Crystal	Symmetry	System	Functional	Result
α-quartz SiO2	P3221	S on O's site next to interstitial O, charge +1, spin 1/2, about C1 symmetry, nucleus: O with 2 Si at 1.61 to 1.62 Å, 3.2 Å from the atom with the most spin	HSE06	a_iso(¹⁷O) -7.29 MHz; axial component of the ¹⁷O hyperfine tensor, (A∥ − A_iso)/2 -2.03 MHz; C_Q(¹⁷O) -5.35 MHz; η_Q 0.30; local spin population from Voronoi analysis 0.015 electrons; integrated s spin density inside the atomic PAW sphere 0.001 electrons
hydroxylated m-HfO₂(001) surface at a bridging OH coverage of 7.6 nm⁻²	-	band of the O-H stretch of hydrogen-bonded OH bonded to two Hf (the 3rd highest in wavenumber of 3 such; one mode per cell) at the reacting site before the step O-H* + (O)2HfCl2* → (O)3HfCl* + HCl (earlier: HfCl4 binds at O-H and loses Cl as HCl, then the grafted group loses Cl as HCl to another O-H; one surface proton had also moved), 1.1 nm² cell	PBEsol	bond length averaged over the stretching bonds 1.034 angstrom